Compound, System, Theory, Remark, Binding energy (positive if bound) relative to interstitial H 4.3 Å into the β-Ga2O3 (Fermi level at the CBM of β-Ga2O3) [eV]
O vacancy plus H close to the interface between amorphous Al2O3 and β-phase Ga2O3(-201), 0.7 Å into the amorphous Al2O3 from interface 2, DFT-HSE06, one site in one model; not checked against measurements, 1.79